the (110) GaPtCoMn surface (F-43m) (8.4 Å thick film) was studied in DFT (LDA), where its density of states N(E) averaged over approximately EF ± 0.2 eV equals 0.682 states/eV per atom, its spin polarization near the Fermi level equals -1.93 % and its largest local spin magnetic moment μ_spin equals 3.818 μ_B.
Within DFT (LDA), the (100) surface of Ti2RuSi2 (P4/mbm) (12.3 Å film) is found to have a density of states N(E) averaged over approximately EF ± 0.2 eV of 0.712 states/eV per atom.
Within DFT-r2SCAN, the (100) In3Rh2La2 surface (C2/m) (14.1 Å thick film) is found to have a density of states N(E) averaged over approximately EF ± 0.2 eV of 0.728 states/eV per atom.
The (11-20) surface of Sc4Ir2Si (R-3m) (11.3 Å film) was studied in DFT-PBEsol, where its density of states N(E) averaged over approximately EF ± 0.2 eV equals 0.651 states/eV per atom.
Within optB88-vdW, the (0001) Ca7Ba2 surface (P-31m) (9.7 Å thick film) is found to have a density of states N(E) averaged over approximately EF ± 0.2 eV of 1.231 states/eV per atom.
Within DFT-HSE06, the (010) La6NO5 surface (C2/m) (10.9 Å thick film) is found to have a density of states N(E) averaged over approximately EF ± 0.2 eV of 0.516 states/eV per atom.
The (10-10) surface of V5Cr (P63/mmc) (4.3 Å film) was studied in DFT-PBEsol, where its density of states N(E) averaged over approximately EF ± 0.2 eV equals 1.604 states/eV per atom.
Within DFT-r2SCAN, the (010) Al5Ni2La surface (Immm) (10.5 Å thick film) is found to have a density of states N(E) averaged over approximately EF ± 0.2 eV of 0.381 states/eV per atom.
Within DFT-r2SCAN, the (010) CuNiPdLa2 surface (P21/m) (4.1 Å thick film) is found to have a density of states N(E) averaged over approximately EF ± 0.2 eV of 0.890 states/eV per atom.
Within DFT-HSE06, the (110) Zn2Sr3Ba surface (C2/m) (12.8 Å thick film) is found to have a density of states N(E) averaged over approximately EF ± 0.2 eV of 0.973 states/eV per atom.
the (100) PtRh2 surface (I4/mmm) (9.5 Å thick film) was studied in DFT-r2SCAN (remark: doubtful), where its density of states N(E) averaged over approximately EF ± 0.2 eV equals 1.672 states/eV per atom.
Within HISS, the (110) AlNiRh2 surface (Fm-3m) (8.3 Å thick film) is found to have a density of states N(E) averaged over approximately EF ± 0.2 eV of 0.194 states/eV per atom, a spin polarization near the Fermi level of -30.08 % and a largest local spin magnetic moment μ_spin of 1.423 μ_B.
the (100) NbSiC2 surface (Pmn21) (9.5 Å thick film) was studied in DFT-PBEsol, where its density of states N(E) averaged over approximately EF ± 0.2 eV equals 0.303 states/eV per atom.
the (100) Rh3W surface (Pmmn) (8.6 Å thick film) was studied in r2SCAN+SOC, where its density of states N(E) averaged over approximately EF ± 0.2 eV equals 1.051 states/eV per atom.
Within r2SCAN+D3(BJ)+SOC, Sr7Ba2 (P-3m1) is found to have a density of states N(E) averaged over approximately EF ± 0.2 eV of 1.408 states/eV per atom.
A (311) thin film of Al2Pt (~7 Å thick, outermost Al replaced by Ni) was studied in SOGGA, where its density of states N(E) averaged over approximately EF ± 0.2 eV equals 0.439 states/eV per atom.
Within DFT-HSE06, the (110) surface of Ir2PtNiAl4 (P4mm) (8.3 Å film) (remark: doubtful) is found to have a density of states N(E) averaged over approximately EF ± 0.2 eV of 0.281 states/eV per atom.
SnTaHfSe6 (Cm) was studied in rVV10, where its density of states N(E) averaged over approximately EF ± 0.2 eV equals 0.288 states/eV per atom.
The (110) surface of HfTiMoPd (P4mm) (4.6 Å film) was studied in r2SCAN+rVV10, where its density of states N(E) averaged over approximately EF ± 0.2 eV equals 1.062 states/eV per atom.
Within DFT-PBEsol, Ga4CoRh3 (P4/mmm) is found to have a density of states N(E) averaged over approximately EF ± 0.2 eV of 0.361 states/eV per atom, a spin polarization near the Fermi level of 11.73 %, a Hill shear modulus of 81.04 GPa, a Young's modulus E in the Hill approximation of 215.0 GPa, an elastic tensor component C11 of 294.0 GPa and an elastic tensor component C12 of 166.2 GPa.
Cu4Ni5 (I4/mmm) was studied in DFT-HSE06 (remark: doubtful: the run may have ended in a false, metastable or unconverged electronic or spin state), where its density of states N(E) averaged over approximately EF ± 0.2 eV equals 0.369 states/eV per atom, its spin polarization near the Fermi level equals -43.41 % and its largest local spin magnetic moment μ_spin equals 0.945 μ_B.
the (100) WTa4 surface (I4/m) (7.3 Å thick film) was studied in DFT-PBEsol, where its density of states N(E) averaged over approximately EF ± 0.2 eV equals 0.969 states/eV per atom.
the (010) VNbC surface (C2/m) (7.5 Å thick film) was studied in DFT-r2SCAN, where its density of states N(E) averaged over approximately EF ± 0.2 eV equals 0.635 states/eV per atom.
The (11-20) surface of CaPtP (P-6m2) (4.0 Å film) was studied in DFT-r2SCAN, where its density of states N(E) averaged over approximately EF ± 0.2 eV equals 0.729 states/eV per atom.